Computed values

formula	space group	case	theory	remark	result
InBPSb	P3m1	-	r2SCAN+D3(BJ)	-	V/N 21.4 Å^3/atom
ZrPtS₂Se₂	P-3m1, No. 164	selenium-site bismuth (BiSe), 1 out of 8	r2SCAN+D3(BJ)+SOC	doubtful: it includes the strain energy of another functional's geometry	substitution energy 1.02 eV
Fe₆PtPdNi₂ (110)	P4mm, No. 99	5.6 Å slab	HSEsol	doubtful	spin polarisation of the electronic states near the Fermi level -30.82 %
ZrSnSe₄	P2/m, No. 10	isolated sheet, 2L	r2SCAN+D3(BJ)	doubtful	work function 6.17 eV